GaAlAsP [I2_12_12_1, #24] was studied in a search for surface states (r2SCAN) (remark: may differ on a face or cut of like energy), where its surface band gap (semilocal DFT) equals 1.34 eV.
Sr on Ca's site in Ca2SnO4 [Pbam] was studied in r2SCAN, against HSE06's band edges, where its EC − ED equals 3.84 eV and its depth ΔE of the deepest defect level from the closer of Ec and Ev equals 0.65 eV.
SmCuGe [P63/mmc] was studied in r2SCAN meta-GGA, where its enthalpy of formation equals -0.76 eV per atom.
Within r2SCAN meta-GGA, the (001) surface of Ca3AuSn3 [Imm2] is found to have a surface formation energy of 0.47 J m-2.
Within an optimally tuned hybrid (PBE-based, with a spin-orbit correction), β-InSe is found to have a theoretical lowest direct band gap minus fundamental band gap from the optimally tuned hybrid of 0.00 eV.
Within HSE06 hybrid DFT, HgBeS2 [I-42d, #122] is found to have a magnetic moment per atom of 0.00 Bohr magnetons per atom.
Within r2SCAN meta-GGA, Pd3Cd(112) [I4/mmm, #139] is found to have a WF of 4.81 eV.
Within r2SCAN+rVV10, Cd4Te3S [P-43m] is found to have a G-modulus of 14 GPa and an elastic modulus (E) of 37 GPa.
MgB12 [Fm-3m, #225] was studied in r2SCAN meta-GGA, where its bulk modulus K equals 209 GPa.
Within HSE06+D3, Pd3P2S8 [P-3m1, #164] is found to have an enthalpy of formation of -0.38 eV per atom.
Within r2SCAN meta-GGA, AuCu3-type YIn3 is found to have an enthalpy of formation of -0.53 eV per atom.
Within r2SCAN meta-GGA, the neutral zinc vacancy in HfPtZn2 [Cmcm, #63] (zinc-rich environment) is found to have a defect formation enthalpy ΔHf of 1.36 eV.